DFT results

formula & space group & case & functional & remark & result \\
\hline
BaCuSe2 & P4/nmm & (100) surface, 9.1 Å film & DFT-r2SCAN & - & computed band gap 0.00 eV \\
Sc$_3$AgIn$_2$ & P4/mmm & neutral nitrogen at an interstitial site, 24-atom cell, chemical potentials of the pure elements & SevenNet-0 (machine-learned potential) & - & E$_f$ -2.14 eV \\
BaVAs2O8 & C2/m & - & DFT-r2SCAN & - & lattice parameter a 8.209 Å; unit cell dimension b 5.432 Å; unit cell dimension c 7.785 Å; theoretical density 4.477 g/cm^3; mean nearest-neighbour distance 1.788 Å; angle between the a and c axes of the conventional cell 95.08 degrees \\
TiIrCuAl & F-43m & neutral titanium-on-aluminum antisite, 32-atom cell, chemical potentials of the pure elements & DFT-HSE06 & doubtful: it includes the strain energy of another functional's geometry & E$_f$ 0.48 eV \\
Mn$_2$ZrGe$_2$(100) surface & I4/mmm & 7.5 Å thick & r²SCAN+rVV10 & - & near-Fermi-level density of states (DOS, window half-width ≈ 0.2 eV) 0.539 states/eV per atom; spin polarization near the Fermi level -17.02 %; maximum local spin moment 4.099 μ_B \\
TiFeSi & P-62m & neutral iron vacancy, 27-atom cell, chemical potentials of the pure elements & r²SCAN+rVV10 & - & E$_f$ 1.76 eV \\
ordered MoS$_{0.6}$Se$_{1.4}$ & Cm & isolated sheet, thickness of 2 layers & r²SCAN+D3(BJ) & doubtful & IP 5.46 eV \\
Sr2NiH5 & I4mm & (100) surface, 10.3 Å film & optB88-vdW & - & near-Fermi-level density of states (DOS, window half-width ≈ 0.2 eV) 0.340 states/eV per atom \\
In$_2$SSe$_2$ & C2/m & isolated sheet, 1-layer & HSE06+D3(BJ) & - & IP 6.72 eV \\
Ir$_3$Rh & P4/mmm & - & BEEF-vdW & - & near-Fermi-level density of states (DOS, window half-width ≈ 0.4 eV) 1.063 states/eV per atom \\
ordered BaMg$_{1.5}$Zn$_{0.5}$ & R-3m & cadmium atom occupying a magnesium lattice site, on 1 of 12 sublattice sites & DFT-r2SCAN & - & substitution energy -0.44 eV \\
ferrous tantalate & C2/m & neutral tantalum vacancy, simulation box of 36 atoms & vdW-DF-cx & - & total spin moment per cell 19 μ_B; maximum local spin moment 4.009 μ_B \\
cupric sulfate & P-42c & neutral copper vacancy, simulation box of 24 atoms & HSE12 & - & total spin moment per cell 5 μ_B; maximum local spin moment 1.032 μ_B \\
Co$_2$NiCuAl$_4$ & P4/mmm & neutral nickel-on-copper antisite, 32-atom cell, chemical potentials of the pure elements & N12 & doubtful: it includes the strain energy of another functional's geometry & E$_f$ -1.04 eV \\
YB(100) surface & Cmcm & 8.8 Å thick & DFT-r2SCAN & - & workfunction 3.79 eV \\
Pb2SnS3 & Pmmn & - & rMS-RPBEl & - & computed lowest direct band-gap energy E$_{dir}$ 0.918 eV \\
NbMoSe$_4$ & C2/m & isolated sheet, thickness of 3 layers & r²SCAN+D3(BJ) & - & cleavage energy 0.51 J m⁻² \\
GeSiCSn & Cm & aluminum atom occupying a germanium lattice site (site 1 of 3), on 1 of 6 sublattice sites & DFT-r2SCAN & - & substitution energy 0.79 eV \\
2H-niobium(IV) sulfide & P6$_3$/mmc & tungsten atom occupying a niobium lattice site, on 1 of 8 sublattice sites & GFN1-xTB (tight binding) & doubtful: it relaxed to a cell whose proportions differ from the given one's by over 8% & near-Fermi-level density of states (DOS, window half-width ≈ 0.4 eV) 0.889 states/eV per atom \\
ScAgSe$_2$(010) surface & P2$_1$2$_1$2$_1$ & 9.8 Å thick & HISS & - & computed lowest direct band-gap energy E$_{dir}$ 2.757 eV \\
Sr2AgGa & P4/mmm & neutral Ga vacancy, 32-atom cell, from the pure elements & DFT-PBEsol & - & E$_f$ 0.70 eV \\
SrIr$_2$Si$_2$(100) surface & I4/mmm & 4.1 Å thick & DFT-r2SCAN & - & mean nearest-neighbour distance 2.480 Å; film thickness (nucleus to nucleus) 2.273 Å; minimum nearest-neighbour distance 2.309 Å \\
Zr$_3$AlCN & P-3m1 & - & DFT-PBEsol & - & near-Fermi-level density of states (DOS, window half-width ≈ 0.4 eV) 0.383 states/eV per atom \\
ScMnAsO & P4/nmm & - & PBEsol+DMFT & - & maximum long-time d-shell magnetic moment in the paramagnetic phase 1.996 μ_B; largest instantaneous d-electron local moment 2.665 μ_B \\